First-principles data

| crystal | case | functional | remark | result |
|---|---|---|---|---|
| electron ionization of gaseous CoCl2(NH2) with neutral loss of CoCl2 to leave NH2⁺ and 2 free electrons | - | PBE0-D3(BJ)//ωB97X-D3(BJ) | not checked against measurements | thermodynamic energy threshold E_thr at 0 K 12.59 eV |
| amorphous SiO2 with 4.1 OH per nm² | reaction O-H* + SiH2Me2 → O-SiHMe2* + H2 (first ligand exchange), 1.45 nm² cell | transition-state theory on RPBE//r2SCAN+rVV10 | r2SCAN+rVV10 missed its lab check on barriers; one patch of a glass that a learned potential made | log_10 r for barrier crossing from the gas phase (r in s⁻¹ per unoccupied site, p = 1 Torr, T = 100 °C) -21.9; log_10 r for barrier crossing from the gas phase (r in s⁻¹ per unoccupied site, p = 1 Torr, T = 200 °C) -17.0; log_10 r for barrier crossing from the gas phase (r in s⁻¹ per unoccupied site, p = 1 Torr, T = 300 °C) -13.7; log_10 r for barrier crossing from the gas phase (r in s⁻¹ per unoccupied site, p = 1 Torr, T = 400 °C) -11.5 |
| H-terminated Si(001)-(2×1) with a subsurface Ge neighbour (one atom, just below the reaction site) | reaction H* + H* → H2(g) (recombinative desorption) at neighbouring atoms of two dimers in one row (Si-H and Si-H), lateral cell area of 2.36 nm² | transition-state theory on rev-vdW-DF2//r2SCAN+rVV10 | r2SCAN+rVV10 missed its lab check on barriers | log10 k (k in s⁻¹) at 400 °C -1.1; log10 k (k in s⁻¹) at 600 °C 2.4; log10 k (k in s⁻¹) at 800 °C 4.6; log10 k (k in s⁻¹) at 1000 °C 6.2 |
| β-Si3N4(0001) with 6.0 NH2/nm² and 6.0 NH/nm² | band of the scissor of NH2 bonded to Si (one mode per cell) at the reacting site after the step N-H* + SiMe3Cl → N-SiMe2Cl* + CH4, A_cell = 1.5 nm² | HSE06-D3(BJ) | not checked against measurements; the product may have lower forms | absolute IR intensity A per cell (E-field perpendicular to the surface) 18 km/mol |